1. niobium trialuminide in I4/mmm, No. 139, (101) surface plane, outer planes as cut: Al/Al/Nb/Al at depths of 0.0/0.9/1.8/2.6 Å, axes: 3.8 × 3.8 × 8.6 Å: rev-vdW-DF2 (remark: not checked against measurements) surface energy σ (at mid-range chemical potentials) 2.00 J m-2, surface energy σ (Al-poor limit) 2.11 J m-2, surface energy σ (Al-rich limit) 1.89 J m-2
2. amorphous Al2O3 with 7.2 OH per nm², reaction O-[C3H7Cl2Si]* + MoCl5 → O-MoCl4* + [C3H7Cl2Si]Cl at a full inhibitor layer of trichloro(propyl)silane (bound by Si(nPr)Cl3 + H* → SiC3H7Cl2* + HCl; 2.7 per nm²), less one molecule per cell,, 1.11 nm² cell, gas at 10 Pa: transition-state theory on optB88-vdW//r²SCAN+rVV10 (remark: not checked against measurements; an unconfirmed saddle; one patch of a glass that a learned potential made; the slab has a lower form; with estimated vibrations) common logarithm of the forward reaction rate coefficient (per second, from the adsorbed state) at 400 °C 1.0
3. single oxygen vacancy with an added NH unit near the amorphous Al2O3/amorphous InGaZnO4 heterointerface, 0.2 Å into the a-InGaZnO4 from interface 1: HISS (remark: one site in one model; shallow levels aren't counted; the passivant doesn't stay bonded at the defect; includes a wider rearrangement of the stack) stable charge state at the VBM of amorphous InGaZnO4 4 e, stable charge state with the Fermi level at the conduction band minimum of a-InGaZnO4 0.00 e
4. cleavage of adsorbed SiH2F into adsorbed SiH2 and one F adatom on the Si-terminated (021) face of TiSi2 in the C49 structure (lattice constants ordered a < c < b): harmonic transition-state theory on optB88-vdW//rev-vdW-DF2 (remark: the same calculation in rev-vdW-DF2 missed its lab check on barriers) log₁₀ of the forward rate constant k_f (s⁻¹) at 200 °C 3.4, log₁₀ of the forward rate constant k_f (s⁻¹) at 300 °C 4.9, log₁₀ of the forward rate constant k_f (s⁻¹) at 400 °C 6.0, log10 of the reverse reaction rate per site in s⁻¹ at unit coverages and 300 °C 6.3
5. α-cristobalite SiO2(101) with 4.9 single silanols per nm², N atom (in C8H21HfN2O2; bonded to 2 C and Hf; one of 2 alike) of the adsorbed product of the step O-Hf(NEtMe)3* + glycol → O-Hf(NEtMe)2(OCH2CH2OH)* + HNEtMe (earlier: Hf(NEtMe)4 binds at O-H and loses NEtMe as HNEtMe), coverage 0.61 per nm²: r²SCAN ΔSCF on r²SCAN+rVV10 geometries (remark: its lab check passed, but had no case like this; the product may have lower forms) N 1s XPS binding energy referred to the vacuum level of the surface before adsorption and calibrated to a single measured peak 403.00 eV
6. amorphous In2O3, O atom (neighbours In at 2.12 Å (which has 5 O), In at 2.15 Å (6 O), In at 2.19 Å (5 O), In at 2.20 Å (5 O)), undefected host, quenched structure no. 4, broadening width 1 eV, energies corrected to reproduce the experimental peak in ZnO: LAK with a full core hole on r²SCAN geometries (remark: not checked against measurements; a learned potential made the glass) O K-edge absorption intensity at the top of peak 1 of 2 (as a cross section) 1.22 Mb, O K-edge XANES peak height (absolute cross section, 2nd of 2 peaks) 0.65 Mb
7. GaF3(01-12) at its fivefold site, reaction Ga* + 3 F* + 2 Ga(NMe2)3(g) → Ga vacancy + 3 GaF(NMe2)2(g) at a top Ga atom (originally bonded to 5 F), 2.01 nm² cell: RPBE//r²SCAN+rVV10 (remark: r2SCAN+rVV10 missed its lab check on which materials etch) overall energy of reaction per atom etched 1.44 eV
8. the gas-phase dissociative ionization e⁻ + Ru(EtCp)Et(CO) → Ru(EtCp)(CO)⁺ + C2H5 + 2 e⁻: r²SCAN-D4//ωB97X-D3(BJ) (remark: not checked against measurements) 0 K thermochemical threshold energy 9.20 eV
9. dissociation of adsorbed SiCl2I2 into SiCl2I* and I* on Si-terminated t-WSi2(112) (tetragonal): optB88-vdW//rev-vdW-DF2 (remark: not checked against measurements; an adsorbate has partly split) energy of reaction with all species adsorbed separately -0.65 eV
10. isolated neutral Ag–Tl atom pair, lowest-energy state found, μ > 0 for Tl(δ+) polarity: scalar-relativistic r²SCAN dipole moment at R = 0.4 Å 0.61 D, dipole moment at R = 0.45 Å -3.17 D, dipole moment at R = 0.5 Å -0.94 D, dipole moment at R = 0.6 Å 2.03 D, dipole moment at R = 0.7 Å 1.20 D, dipole moment at R = 0.8 Å 0.91 D
11. V_O defect in the interface region of a-HfO2 on a-InGaZn4O7, site with 1 Ga, 1 Hf and 1 Zn neighbors in amorphous InGaZn4O7, 0.6 Å away from interface 1: TASK (remark: one site in one model; the glass itself may hold the carrier; a nearby site is lower; a lower state of another sort isn't counted; includes a wider rearrangement of the stack; not converged with the cell's size; a lower structure may be missing; the same calculation in HSE06 missed its lab check) (+2/0) charge transition level above the a-InGaZn4O7 VBM 2.00 eV
12. surface reaction Ir(CH2CHCH2)(CH2CHCH)(a) → Ir(CH2CHCH2)(a) + CH2CHCH(a) over Si-terminated IrSi(011) (axes b < a < c): optB88-vdW//rev-vdW-DF2 (remark: the same calculation in rev-vdW-DF2 missed its lab check; the barrier may be too low, as DFT didn't follow the whole path) activation barrier relative to the adsorbed reactant 0.34 eV